DFT results

compound & case & functional & remark & result \\
\hline
monoclinic ZrO$_{2}$ & substitutional C on the O site paired with substitutional Ge on the Zr site, charge -1, spin 1/2, on the O site with 4 Zr at a mean 2.21 Å, about C1 symmetry, nucleus: Zr with 6 O at 2.02 to 2.34 Å and 1 C at 2.32 Å, 2.32 Å from the atom with the most spin & r²SCAN on HSE06 geometries & this charge is never the stable one; the isotropic part lacks core polarization; in a test radical the isotropic part was over 25% off the all-electron value & Zr-91 spin-dipolar hyperfine constant A$_{dip}$ (A∥ = A$_{iso}$ + 2A_dip) -4.02 MHz \\
a-HfO$_{2}$/a-In$_{2}$O$_{3}$ stack & In atom (bonded to 5 O at 2.12 to 2.31 Å; 2.9 Å from the defect's centre; 3.5 Å into the amorphous In2O3 from the interface) at an O vacancy with 2 N in place of 2 O beside it (charge +6; 0.7 Å into the amorphous In2O3 from the interface) in a stack & r²SCAN ΔSCF on HSE06 geometries & atoms' shifts narrowly missed their lab check; one small model of the interface; includes a wider rearrangement of the stack; an unsure alignment; atoms move off their sites; the defect has rebonded away from its first site & In 3d binding energy shift with respect to the same atom without the defect 1.31 eV \\
the gas-phase reaction V(NtBu)Br3 → V(NtBu)Br2 + Br & - & a collision-limit estimate on ωB97M-V//PBE0-D3(BJ) & not checked against measurements; unsure, as CCSD(T) disagrees & log₁₀ of the upper-bound high-pressure-limit rate coefficient in s⁻¹ at 400 °C -0.8 \\
reaction CuCl* → Cu* + Cl* on Al-terminated θ-CuAl$_{2}$(001) precovered with 6.2 C$_{2}$H$_{5}$ per nm² & A = 1.46 nm² & harmonic transition-state theory on optB88-vdW//rev-vdW-DF2 & the same calculation in rev-vdW-DF2 missed its lab check on clean surfaces' barriers; the surface itself rearranges; the layer has a lower arrangement that the search missed & lg(k$_{fwd}$/s⁻¹) at 200 °C 7.1; lg(k$_{fwd}$/s⁻¹) at 300 °C 8.1; lg(k$_{fwd}$/s⁻¹) at 400 °C 8.8 \\
amorphous In-Ga-Zn oxide (In:Ga:Zn = 10:1:1) & O atom (bonded to 2 In and 1 Ga; 2.89 Å from the defect) at an O vacancy with one H 2.5 Å away (charge -1; as H on metal; the missing O was bonded to 2 In and 1 Ga; the metals nearest to the vacant site are In at 1.4 Å, Ga at 1.6 Å, In at 2.2 Å, In at 3.2 Å and In at 3.5 Å) & HSE06 on r²SCAN geometries & such values missed their lab check; a learned potential made the glass; metals trap two of the electrons, and in HSE06 such forms are almost never as stable as charge +1 & ¹⁷O QCC (C_Q) 5.28 MHz \\
hydroxylated bixbyite In2O3(111), with 3.4 bridging OH per nm² & reaction O-H* + (O)2InMe* → (O)3In* + CH4 (later ligand exchange; following O-H* + InMe3 → O-InMe2* + CH4 and then O-H* + O-InMe2* → (O)2InMe* + CH4; the grafted In is bonded to three O of the surface), 1.78 nm² cell & RPBE//r²SCAN+rVV10 & not checked against measurements; charge probably enters the slab's conduction band, so it's sensitive to the k-mesh and method; may be largely strain & E$_{des}$ (product) -0.08 eV \\
aqueous cleavage of the Ge-Ge bond of Ge(OH)-Ge at a corner of a ten-atom cage cut from germanium and capped with H, as on a (111) face (a cluster model of germanium) by F⁻ & direct mechanism with no adduct intermediate, 3 additional explicit waters, etchant concentration 1 mol/L & LC-ωPBE-D3(BJ)/SMD//B3LYP-D4 & this method missed its lab check; the change with temperature is unreliable; ωB97M-V's barriers for Ge and SiGe are far above those from measured etch rates & log10 k (Eyring, per bond, k in s⁻¹, 80 °C, 1 M etchant) -12.2 \\
single oxygen vacancy near the interface between (100)-oriented orthorhombic Hf$_{0.5}$Zr$_{0.5}$O$_{2}$ and the amorphous SiO$_{2}$ beneath it & in orthorhombic Hf$_{0.5}$Zr$_{0.5}$O$_{2}$, 0.7 Å from interface 1 & TASK & one site in one model; a lower state of another sort isn't counted; the same calculation in HSE06 missed its lab check & (+2/+1) charge transition level above the VBM of orthorhombic Hf$_{0.5}$Zr$_{0.5}$O$_{2}$ 3.89 eV \\
low-cristobalite SiO$_{2}$(101) (single-silanol coverage: 4.9 nm⁻²) & band of the rock of CH3 bonded to Si (the highest in wavenumber of 3 such; 3 modes per cell) at the reacting site before the step O-SiMe3* + AlMe2(OiPr) → O-AlMe(OiPr)* + SiMe4 (earlier: SiMe3(NMe2) binds at O-H and loses NMe2 as HNMe2), simulation cell of 1.6 nm² & r²SCAN+rVV10 & such values missed their lab check in r2SCAN+rVV10 & lowest harmonic normal-mode frequency within the band 852 cm^-1; maximum harmonic wavenumber among the band's modes 875 cm^-1; harmonic vibrational frequency for an electric field normal to the surface 874 cm^-1; harmonic vibrational frequency (E ∥ surface) 856 cm^-1 \\
amorphous InGaZnO_x (In/Ga/Zn molar ratio 3/2/1) & O atom (bonded to 3 In; 3.03 Å from the defect) at an O vacancy (charge 0; the missing O was bonded to 2 In, 1 Ga and 1 Zn; nearest metals In at 1.7 Å, Ga at 1.8 Å, Zn at 2.2 Å, In at 2.4 Å and In at 3.4 Å) & r2SCAN & such values missed their lab check; a learned potential made the glass & ¹⁷O QCC (C_Q) 4.99 MHz; asymmetry parameter η of the electric field gradient tensor 0.22 \\
CH$_{3}$NCH* → CH$_{2}$NCH* + H* step on the (001) face of Al/Cu-terminated η2-CuAl, indexed with b < c < a & - & RPBE//rev-vdW-DF2 & the barrier may be too low, as DFT didn't follow the whole path & barrier height from the adsorbed reactant to the transition state 1.32 eV \\
clean Si(001)-2×1 & band of the Si-H stretch of SiH3 bonded to Si (the higher in wavenumber of 2 such; one mode per cell) at the reacting site after the step Si2H6(g) → Si2H5* + H* (at the two atoms of one dimer (bare Si and bare C)), 2.4 nm² cell & rev-vdW-DF2 & not checked against measurements; the product may have lower forms & infrared band strength per cell for out-of-plane polarisation 0.7 km/mol \\
short-circuited Rh(001)/Hf$_{0.5}$Zr$_{0.5}$O$_{2}$(001)/Rh(001) capacitor with the film in the ferroelectric Pca2_1 phase & film thickness 8 cation planes, chemically ordered alloy, face-centered cubic rhodium strained in-plane to match the film, atomically sharp interfaces, single-domain state, P measured from cubic fluorite & PBEsol on r²SCAN+rVV10 geometries & not checked against measurements; the electrode is strained by up to 6.2%; an electrode reconstructed & normal component of the electric field within the film (negative if directed against the polarisation) 3.7 MV/cm \\
H elimination from Mo((CH$_{3}$)$_{3}$CN)2(N(CH$_{3}$)$_{2}$)2* to Mo((CH$_{3}$)$_{3}$CN)2(CH$_{3}$NCH$_{2}$)(N(CH$_{3}$)$_{2}$)* + H* on the Mo(110) slab precovered by 4.6 CO species per nm² & A = 1.75 nm² & RPBE//rev-vdW-DF2 & any barrier to entering the layer is left out & apparent activation barrier, referenced to the gas-phase reactant 0.33 eV \\
gas-phase dissociative electron attachment e⁻ + Co(CO)(NO)(thf) → Co(CO)(thf) + NO⁻ & thf: tetrahydrofuran & ωB97M-V//ωB97X-D3(BJ) & not checked against measurements; spin-contaminated & thermochemical threshold E$_{th}$(0 K) 1.54 eV \\
Ge(100)-(2×1) with two H atoms per dimer, one at each end & surface Ge atom (bonded to 3 Ge, and to C of the adsorbate; level with the adsorbate-free surface's top heavy atom) beside the adsorbed product of the step Ge-H* + ZnEt2 → Ge-Et* + ZnHEt, coverage 0.78 × 10¹⁴ cm⁻² & PBEsol ΔSCF on r²SCAN+rVV10 geometries & a 3p hole stands in for the 3d one; the product may have lower forms & binding energy E$_{b}$ of the germanium 3d5/2 level with respect to the vacuum level of the surface without adsorbates (calibrated to one measured line) 33.76 eV; Ge 3d5/2 chemical shift referenced to the substrate's own Ge 3d5/2 line 0.06 eV \\